DFT results

With PBE0-D3(BJ), we obtain for the gas-phase reaction Cr(iPr-amd)3 + H2O → Cr(OH)(iPr-amd)2 + HiPr-amd (iPr-amd: N,N'-diisopropylacetamidinato) (remark: not checked against measurements) a reaction enthalpy at 298 K of 56.3 kJ/mol and a reaction entropy at 298 K and 1 bar of 101 J/(mol K).

With r2SCAN + transition-state theory, we obtain for interstitial H in amorphous InGaZnO4 (cooled at 270 K/ps) (remark: a learned potential made the glass; the activation energy is too high, to judge by measurements) a standard deviation over samples of the activation energy of the defect's diffusivity (charge +1, 100 to 400 °C) of 0.20 eV.

Calculations on O on C's site in a stack of monoclinic HfO2(001) between TaC(001) electrodes (4.4 Å inside the electrode from interface 1, at a site bonded to 6 Ta, 7.5×10¹³ per cm²) with HSE06 hybrid DFT (remark: one site in one model; only its sign was checked against measurements) yield a shift of the electron barrier (positive if the effective work function rises) of 0.00 eV.

Calculations on the As(O) defect in beta-gallium(III) oxide (C2/m, No. 12) (charge +2, spin 1/2, on the O site with 3 Ga at a mean 1.91 Å, about C1 symmetry, nucleus: Ga with 4 O at 1.82 to 1.89 Å, 3.06 Å from the atom with the most spin) with HSE06 hybrid DFT (remark: this charge is never the stable one) yield a quadrupole coupling eQVzz/h of ⁶⁹Ga of 15.1 MHz, a field-gradient asymmetry η of 0.32, a net spin on the atom (in its Voronoi cell) of 0.004 electrons, a net s spin on the atom (in its PAW sphere) of -0.001 electrons and a net p spin on the atom (in its PAW sphere) of -0.002 electrons.

With DD-r2SCAN, we obtain for Fe on Si's site in diamond cubic Si (Fd-3m) (in its lowest form at each charge) a lowest principal value of the elastic dipole (positive if it expands the crystal) (charge +1, Fermi level at the valence band top) of -1.8 eV, a middle principal value of the elastic dipole (positive if it expands the crystal) (charge +1, Fermi level at the valence band top) of -1.8 eV and a highest principal value of the elastic dipole (positive if it expands the crystal) (charge +1, Fermi level at the valence band top) of 5.6 eV.

With r2SCAN+rVV10, we obtain for polar orthorhombic (Pca21) ZrO2 with Ti on 18.8% of the cation sites (stress-free, one quasi-random Zr26Ti6O64 cell) a volume per cation site of 33.18 Å³ and a mean polar displacement of the anions from their fluorite sites of 0.250 Å.

Calculations on a 180° domain wall on the (110) plane of Pca2_1 Hf0.5Zr0.5O2 (with the tetragonal pattern kept and the polar layers shifted by half a cell, cations ordered in planes that alternate along c) with r2SCAN+rVV10 (remark: not checked against measurements) yield a calculated band gap (of a single domain, on the supercell's k-mesh) of 4.52 eV, a calculated band gap (with the walls, on the supercell's k-mesh) of 4.51 eV, a valence band edge relative to a single domain's of 0.03 eV and a conduction band edge relative to a single domain's of 0.02 eV.

With rev-vdW-DF2, we obtain for an adlayer of NH2 on Ni/Si-terminated NiSi(010) (axes b < a < c) (1.16 nm² cell) (remark: not checked against measurements; the surface itself rearranges) a mean formation energy per adsorbate (12.1 per nm², against NH3(g) and H2(g)) of -0.40 eV.

Calculations on an O atom (neighbours Zn at 1.87 Å (which has 4 O), Ga at 1.95 Å (5 O), Zn at 2.07 Å (4 O), In at 2.28 Å (5 O); 2.17 Å from the defect) at an O vacancy (charge +2; the missing O was bonded to 1 In, 1 Ga and 2 Zn; nearest metals Zn at 1.9 Å, Ga at 2.0 Å, In at 2.0 Å, Zn at 2.7 Å and Zn at 3.7 Å) in amorphous InGaZnO_x (In/Ga/Zn molar ratio 2/1/1) with r2SCAN meta-GGA (remark: such values missed their lab check; a learned potential made the glass; includes a lasting rearrangement of the glass) yield a quadrupole coupling C_Q of ¹⁷O of -2.40 MHz and a field-gradient asymmetry η of 0.35.

Calculations on gaseous Mo(NH2)3⁺ (triplet, cation of: triamidomolybdenum) with ωB97X-D3(BJ) yield a shortest Mo-N distance (center to ligand) of 1.880 Å, a longest Mo-N distance (center to ligand) of 1.885 Å, a smallest N-Mo-N angle of 112 degrees and a largest N-Mo-N angle of 123 degrees.

Calculations on the aqueous cleavage of the Si-O bond of Si(OSiH3)2(CH3)-OSiH3 (a cluster model of a low-k organosilicate) by NH2OH (by its O) (3 further explicit waters, etchant at 1 mol/L, associative path) with B3LYP-D4/C-PCM (remark: this method missed its lab check) yield a Gibbs energy rise at 25 °C (between the two points that set ωB97M-V's barrier) of 99.5 kJ/mol.

Calculations on the reaction Si-CH3 + H2 → Si-H + CH4 of one molecule with one Si-CH3 bond in amorphous carbon-doped silicon oxide (SiCOH) with a methyl/Si molar ratio of two thirds (represented by Si27C18O45H54) (at the bond with the lowest transition state found) with rev-vdW-DF2 on r2SCAN+rVV10 geometries (remark: barely checked against measurements; the glass is a bond-switching model; probably about 0.2 eV too low, to judge by coupled cluster on molecules) yield an activation barrier (from the molecule's lowest state beside the bond) of 2.81 eV.

Calculations on the breakup of the free AsH2(SH)⁻ ion into separated AsH2 and SH⁻ fragments with ωB97M-V//ωB97X-D3(BJ) (remark: not checked against measurements) yield a dissociation energy at 0 K of 0.57 eV.

With DFT-LDA, we obtain for tetragonal (P42/nmc) ZrO2 with La on 3.12% of the cation sites, Ga on 3.12% of the cation sites and compensating vacancies on 1.56% of the O sites (stress-free, one quasi-random Zr30LaGaO63 cell) (remark: not checked against measurements) a mean optical permittivity of 5.52.

With B2GP-PLYP-D3(BJ)//ωB97X-D3(BJ), we obtain for gaseous SI⁺ (triplet, cation of: sulfur monoiodide) (remark: the singlet is spin-contaminated, so the true gap is probably about twice this) an electronic energy of the singlet relative to the triplet of 0.28 eV.

Calculations on an O atom (bonded to 2 Si at 1.65 to 1.66 Å with an angle of 148°; 3.7 Å from the defect's centre; 0.2 Å into the Si0.75Ge0.25 from the interface) at interstitial H (charge -1; 3.4 Å into the Si0.75Ge0.25 from the interface) in a stack of SiO2-capped Si0.75Ge0.25(001) pseudomorphically strained to silicon with r2SCAN ΔSCF on HSE06 geometries (remark: atoms' shifts narrowly missed their lab check; one small model of the interface; the alloy is an ordered stand-in) yield a core-level O 1s binding-energy shift (relative to the same atom without the defect) of -0.34 eV.

With LAK + Landauer transport, we obtain for NiAl (CsCl structure) Σ3 (112)[1-10] STGB containing interstitial F (2.49 solute atoms per nm²) (remark: the same calculation in r2SCAN missed its lab check on pure metals' clean boundaries; the solute changed the boundary's structure; may not be converged) a specific resistance added to the clean boundary's of 0.158 fΩ m², a specific resistance of 0.464 fΩ m², a mean electron reflection probability of 32.7 % and a Landauer conductance per area of 0.7037 ×10¹⁵ S/m².

With r2SCAN+rVV10, we obtain for the reaction MoCl5 → MoCl4* + Cl* (opening one of the surface's Si-O bonds) on amorphous SiO2 with 4.1 Si-CH3 per nm² (1.45 nm² cell) (remark: one patch of a glass that a learned potential made; the slab may have a lower form) a Bader charge of the reacting Si atom at the transition state of 3.28 e, a Bader charge of the reacting O atom at the transition state of -1.26 e, a Bader charge of the reacting Mo atom at the transition state of 2.23 e and a Bader charge of the reacting Cl atom at the transition state of -0.76 e.

With harmonic transition-state theory on r2SCAN+rVV10//rev-vdW-DF2, we obtain for the reaction MoO(NH3)Cl3* → MoOCl3* + NH3* on Mo/N-terminated β-Mo2N(001) (remark: the same calculation in rev-vdW-DF2 missed its lab check on barriers; the program warned about an electronic state; a lower minimum than the products' lies just after the saddle; only an estimate, as no saddle converged) a log10 of the backward rate constant in s⁻¹ (300 °C, per site at unit coverages) of 3.9.

With r2SCAN+rVV10//rev-vdW-DF2, we obtain for cyclo[CH2CH2CH2CH2CH](ads) → cyclo[CH2CH2CH2CHCH](ads) + H(ads) over Si-terminated CoSi2 (111) (remark: not checked against measurements) a reaction energy (each species adsorbed separately) of 0.23 eV.

With r2SCAN ΔSCF on HSE06 geometries, we obtain for an In atom (bonded to 5 O at 2.06 to 2.31 Å and 1 F at 2.27 Å; bonded to the added F; 6.6 Å into the amorphous In3GaZn2O8 from the interface) at an O vacancy with added 2 F (charge 0; 6.6 Å into the amorphous In3GaZn2O8 from the interface) in a stack of amorphous In3GaZn2O8 capped with amorphous Al2O3 (remark: atoms' shifts narrowly missed their lab check; one small model of the interface; includes a wider rearrangement of the stack) a core-level In 3d binding-energy shift (relative to the mean line inside the amorphous In3GaZn2O8 without the defect) of 0.05 eV.

With r2SCAN ΔSCF on r2SCAN+rVV10 geometries, we obtain for a Cl atom (in Cl5Si2; bonded to Si, and to Hf of the surface; one of 2 alike) of reacted Si2Cl6 (split into Cl5Si2 (on Hf and O) and Cl (on Hf)) on (-111)-oriented monoclinic HfO2 after surface hydroxylation (2.3 × 10¹⁴ terminal and 2.3 × 10¹⁴ bridging OH groups/cm²) (coverage 0.76 per nm²) (remark: not checked against measurements; other products may be lower) a core-level Cl 2p3/2 binding-energy shift (relative to Cl bonded to Si in gaseous Si2Cl6) of -1.63 eV, an initial-state part of the Cl 2p3/2 shift (relative to Cl bonded to Si in gaseous Si2Cl6) of -0.26 eV and a final-state (screening) part of the Cl 2p3/2 shift (relative to Cl bonded to Si in gaseous Si2Cl6) of -1.37 eV.

Calculations on H on P's site in zinc-blende InP (F-43m) (charge +2, H relaxed off the site, no free-carrier scattering, 1e20 defects/cm³) with r2SCAN + T-matrix and Boltzmann transport (remark: this method missed its lab check on dopants that give free carriers; the defect's scattering is probably a little low) yield a mean phonon-defect scattering rate from the force-constant change alone (0.5 THz) of 0.35 ns⁻¹, a mean phonon-defect scattering rate from the force-constant change alone (1 THz) of 13 ns⁻¹, a mean phonon-defect scattering rate from the force-constant change alone (1.5 THz) of 130 ns⁻¹, a mean phonon-defect scattering rate from the force-constant change alone (2 THz) of 74 ns⁻¹ and a mean phonon-defect scattering rate from the force-constant change alone (3 THz) of 95 ns⁻¹.

Calculations on a two-atom system of uncharged H and Cu in free space (lowest electronic state found, positive if the Cu end is positive) with scalar-relativistic r2SCAN yield a dipole moment (1.2 Å apart) of 2.08 D.